Simulation summary

[optB88-vdW] CaZnSbH (R-3m, #166), (11-20) slab, 6.5 Å film (remark: doubtful: it includes the strain energy of another functional's geometry): surface energy = 0.7 J/m2